First-principles data

| Formula | System | Functional | Remark | Result |
|---|---|---|---|---|
| t-phase Hf<sub>0.5</sub>Zr<sub>0.5</sub>O<sub>2</sub> (P42/nmc) with 6.25% Er (cation-site basis) and 1.56% compensating O vacancies (O-site basis) | clamped to the polar phase's (001) plane at -2% biaxial strain, in its own lowest orientation, one quasi-random Hf15Zr15Er2O63 cell | r²SCAN+rVV10 | - | ECN(Er) 7.8; d<sub>mean</sub>(Er), bond length 2.295 angstrom; ECN(Hf) 6.7; d<sub>mean</sub>(Hf), bond length 2.128 angstrom; ECN(Zr) 7.0; d<sub>mean</sub>(Zr), bond length 2.154 angstrom |
| C2/m β-Ga<sub>2</sub>O<sub>3</sub> with 2.78% F-for-O substitution (1.6×10²¹ dopants per cm³) | periodic array of neutral dopants, site beside 3 Ga (1 of them tetrahedral), at the undoped r2SCAN lattice, site symmetry m, no spin-orbit coupling | LAK on r²SCAN geometries | not checked against measurements; another form is close in energy, and other methods may prefer it | carrier group velocity at the Fermi surface divided by that of the pristine host band, corrected for the array's zone folding 1; spectral weight of the unfolded band at the Fermi surface 97 %; relative F weight in the band's Fermi-surface states 1.2 %; percentage contribution of the replaced atom to the undoped band at the Fermi level 1.4 % |
| cubic In<sub>2</sub>O<sub>3</sub> (Ia-3) doped with 1.9×10²¹ cm⁻³ Zr (6.25% of the In sites) | periodic array of neutral dopants, site beside 6 O, at the undoped r2SCAN lattice, site symmetry 2, no spin-orbit coupling | r2SCAN | not checked against measurements | calculated E<sub>g</sub> (undoped host) 1.647 eV |
| gaseous RuOCl2 | name: dichlorooxoruthenium | ωB97M-V//ωB97X-D3(BJ) | a ground state's spin is unsure | singlet–triplet electronic energy gap (E<sub>T</sub> − E<sub>S</sub>) 0.16 eV |
| gaseous MoO2Cl2(AsH3) | name: (arsine)dichlorodioxomolybdenum | ωB97M-V//ωB97X-D3(BJ) | - | Mo 4d component of the MO hosting the attached electron after dissociation of the anion 60 %; Cl 3p component of the MO hosting the attached electron after dissociation of the anion 17 %; O 2p component of the MO hosting the attached electron after dissociation of the anion 17 %; fraction of the fragmented anion's excess-electron orbital lying outside the occupied free-atom shells 6 %; root-mean-square radius of the orbital occupied by the excess electron in the dissociated anion 1.6 angstrom |
| gaseous Mo(NMe2)4 | name: tetrakis(dimethylamido)molybdenum | B2GP-PLYP-D3(BJ)//ωB97X-D3(BJ) | not checked against measurements; the ion is at best metastable | adiabatic EA -0.41 eV; anion VDE 0.25 eV |
| methylated amorphous SiO<sub>2</sub> with 2.8 Si-CH<sub>3</sub>/nm² and 1.4 OH/nm² (model of SiOCH) | tricarbonyl(trimethylenemethane)ruthenium adsorbed on a full inhibitor layer of butanoic acid (bound by nPrCOOH + OH* → C4H7O2* + H2O; 0.7 per nm²), 1.45 nm² cell | transition-state theory on ωB97M-V//r²SCAN+rVV10 | not checked against measurements; one patch of a glass that a learned potential made; the slab may have a lower form; with estimated vibrations | log10[k<sub>des</sub>,mol (s⁻¹)] at 150 °C 11.8; log10[k<sub>des</sub>,mol (s⁻¹)] at 250 °C 12.9 |
| (111)-oriented polar orthorhombic Hf<sub>0.5</sub>Zr<sub>0.5</sub>O<sub>2</sub> (space group Pca2_1) between short-circuited (0001)-oriented ruthenium electrodes | 6 cation planes thick, ordered alloy, hcp Ru strained to fit the film, abrupt single-domain model, polarization counted from cubic fluorite, with 1/4 O removed for each outermost cation at its top interface | PBEsol with a finer k-mesh on r²SCAN+rVV10 geometries | not checked against measurements | energy asymmetry between the polar states, E(P<sub>up</sub>) − E(P<sub>down</sub>) 0.10 J m-2 |
| aqueous-phase acidic hydrolysis of the silicon–nitrogen bond by H<sub>3</sub>O⁺ in silicon nitride modeled as the Si(NH<sub>2</sub>)<sub>2</sub>F-NH<sub>2</sub> cluster | 3 further explicit waters, etchant at 1 mol/L, associative path | DLPNO-CCSD(T)/CBS//B3LYP-D4 plus ωB97M-V/SMD solvation | this method missed its lab check; in ωB97M-V/SMD it lies below a neighboring minimum, so is no barrier from that side | ΔG(separated reactants → TS2) at 25 °C (H transfer) -13.7 kJ/mol; Gibbs energy ΔG of transition state 3 (involving 2 hydrogen transfers) at 25 °C referenced to the reactants at infinite separation -16.2 kJ/mol |
| layered hexagonal (held flat) Al0.83Sc0.17N with Gd on 4.17% of the cation sites | stress-free, one quasi-random Al38Sc8Gd2N48 cell | LDA | not checked against measurements | a-axis lattice constant 3.371 angstrom; cell length c 4.239 angstrom |
| reaction Ir(Me-amd)(CO)2* + O* → Ir(CO)2* + CH3NC(CH3)(O)NCH3* on Ir(111) | Me-amd: N,N'-dimethylacetamidinate | harmonic transition-state theory on rev-vdW-DF2 | this method missed its lab check on barriers; only an estimate, as no saddle converged; further bonds break past the saddle | base-10 logarithm of the per-site forward rate constant in s⁻¹ at 200 °C and unit coverages -3.7; base-10 logarithm of the per-site forward rate constant in s⁻¹ at 300 °C and unit coverages -1.1; base-10 logarithm of the per-site forward rate constant in s⁻¹ at 400 °C and unit coverages 0.7; log10 k<sub>b</sub> (s⁻¹ per site, unit coverages) at 300 °C 6.9 |
| zinc-blende ZnS(110), with one H2S for each top Zn, a third of them split into SH and H | etch step *Zn + *SH + HBr(g) → *Zn-Br + H2S(g) (HBr turning SH into H2S), 1.22 nm² cell | rev-vdW-DF2//r²SCAN+rVV10 | not checked against measurements; includes a rearrangement after desorption; the product is barely a minimum; the reference surface relaxed to a lower form | energy change on desorption of the gaseous product -0.43 eV |
| CH2F2 adsorbed on bare NiSi(010), in the setting Pnma, whose b is the shortest axis | coverage 0.89 per nm², reacted: split into CH2F (on Si) and F (on Si), 1 C-F bond opened | vdW-DF2 | not checked against measurements; the thin slab distorts; the surface is metastable, as it has a lower form; other products may be lower | reactive chemisorption energy, gas-phase reference (negative = exothermic) -2.47 eV |
| intermediate in the aqueous cleavage of the As-O bond of As(OH)2-OAs(OH)2 (a cluster model of the native oxide of a III-V compound of As) by OH⁻ | 3 further explicit waters, etchant at 1 mol/L, associative path; at this point: adduct | ωB97M-V/SMD//B3LYP-D4 | - | Wiberg bond index of the As–O bond to the leaving group 0.48; partial charge on the central As from IAO population analysis 1.30 e; IAO partial charge of the leaving oxygen atom -0.93 e |
| near-interface O dangling bond bonded to two Al for a-Al<sub>2</sub>O<sub>3</sub> on 1L-MoS<sub>2</sub> | 1.2 Å into the amorphous Al2O3 from interface 1, Fermi level at the VBM of monolayer MoS2, against H2 molecules | HISS | one site in one model; the defect moves or rebonds away from this site; includes a wider rearrangement of the stack; not converged with the cell's size; its depth differs with its charge; not checked against measurements | formation energy of the charge state +1 defect from the hydrogen-passivated site 2.05 eV |
| Ta(CH<sub>3</sub>O)(NH)* → Ta(CH<sub>3</sub>O)* + NH* on the N-terminated ε-TaN(10-11) surface | - | RPBE//rev-vdW-DF2 | this method puts whole depositions too far uphill | Δ<sub>r</sub>E for separately adsorbed species 0.28 eV |
| w-CoO(0001) with a bridging OH density of 5.7 × 10¹⁴ cm⁻² (Co native oxide model) | reaction O-H* + Hf(NMe2)4 → O-Hf(NMe2)3* + HNMe2 (Hf(NMe2)4 = tetrakis(dimethylamido)hafnium) at a full inhibitor layer of aniline (bound by aniline + OH* → C6H6N* + H2O; 3.6 per nm²), 1.40 nm² cell | rev-vdW-DF2//r²SCAN+rVV10 | not checked against measurements; this method nearly closes the oxide's gap | apparent activation energy relative to the separated reactants 0.43 eV; surface reaction barrier starting from the adsorbed state 1.08 eV |
| underdense amorphous InGaZnO<sub>4</sub> of density 5.24 g/cm³ | O atom (bonded to 1 In, 1 Ga and 2 Zn; 2.24 Å from the defect) at an O vacancy (charge 0; the missing O was bonded to 2 Ga and 1 Zn; nearest metals Ga at 1.7 Å, Ga at 1.8 Å, Zn at 1.9 Å, Zn at 2.9 Å and Zn at 3.6 Å) | LAK on r²SCAN geometries | such values missed their lab check; a learned potential made the glass | C_Q(¹⁷O) -2.98 MHz |
| Al(CH3CH(CH2)CH3)(acac) adsorbed on Al/Sc-terminated Al3Sc(111) | acac: acetylacetonate | rev-vdW-DF2 | - | minimum Al-Al bond length between adsorbate and surface 2.59 angstrom; shortest Al–Sc bond length between adsorbate and surface 2.94 angstrom; shortest C–Sc bond length between adsorbate and surface 2.63 angstrom; shortest O–Sc bond length between adsorbate and surface 2.36 angstrom; shortest C–Al bond length between adsorbate and surface 2.17 angstrom; shortest O–Al bond length between adsorbate and surface 1.92 angstrom |
| Sc–Zn pair (neutral atoms, isolated) | lowest electronic state found, relative to the separate atoms | scalar-relativistic Hartree-Fock | not checked against measurements | interaction energy ΔE<sub>int</sub> at 0.2 Å 11557.3 eV; interaction energy ΔE<sub>int</sub> at 0.25 Å 7032.3 eV; interaction energy ΔE<sub>int</sub> at 0.3 Å 4529.0 eV; interaction energy ΔE<sub>int</sub> at 0.35 Å 3082.0 eV; interaction energy ΔE<sub>int</sub> at 0.4 Å 2196.7 eV; interaction energy ΔE<sub>int</sub> at 0.45 Å 1601.8 eV |
| clean (111) facet of Cu | full inhibitor layer of butyltrihydroxysilane (bound by Si(nBu)(OH)3 → SiC4H11O3* + ½ H2), 1.48 nm² cell, 5.4 molecules per nm² | r²SCAN+rVV10 | - | largest pinhole diameter after desorption of the least strongly bound molecule 2.2 angstrom |
| free-standing (100) slab of tetragonal (P42/nmc) Hf<sub>0.5</sub>Zr<sub>0.5</sub>O<sub>2</sub> with 8 cation layers | indexed on a 3.6 × 3.6 × 5.2 Å cell, Hf and Zr in alternate planes, with 2 × (O replaced by 2 F) on each face per 37 Å² cell | r²SCAN+rVV10 | not checked against measurements; it may have no barrier to the lower form; rough, as the bare film leaves this phase; only metastable | reaction energy relative to the bare film per O replaced by 2 F, consuming HF and releasing H<sub>2</sub>O (negative if favorable) -2.192 eV |
| the reaction CCHOH* → CCHO* + H* on Ru(0001) | - | rev-vdW-DF2 | not checked against measurements | Δ<sub>r</sub>E for separately adsorbed species -0.17 eV |
| reaction CH3CH* → CH2CH* + H* on Si-terminated ZrSi2(021) (axes c < a < b) | - | r²SCAN+rVV10//rev-vdW-DF2 | the same calculation in rev-vdW-DF2 missed its lab check | forward barrier E<sub>a</sub>,fwd, referenced to the adsorbed reactant 0.51 eV |